Calculations on a surface Al atom (bonded to 3 N, and to Cl of the adsorbate; 1.7 Å below the adsorbate-free surface's top heavy atom; one of 2 alike) beside intact adsorbed AlCl3 on AlN(0001) with 75% F coverage relative to the top-layer Al sites (1.00 nm⁻² coverage) with HSE06 ΔSCF on r2SCAN+rVV10 geometries (remark: its lab check passed, but had no case like this; the slab has an unscreened polarization field; partly dissociated, with a bond stretched by over 18%; the slab's own field lowers the top's lines by roughly 0.55 eV against the substrate's; at best metastable, as a reacted form is lower; a bond of the surface opens) yield a core-level Al 2p3/2 binding-energy shift (relative to the substrate's own line) of 0.17 eV.
Calculations on a Ru atom occupying a Zr lattice site in baddeleyite (ZrO2) (charge -3, spin 1/2, about C1 symmetry, nucleus: Zr with 7 O at 2.12 to 2.30 Å and 1 Ru at 2.68 Å, 2.68 Å from the atom with the most spin) with DD-PBE0 on HSE06 geometries (remark: not checked against measurements; this charge is never the stable one) yield a quadrupole coupling eQVzz/h of ⁹¹Zr of 20.4 MHz.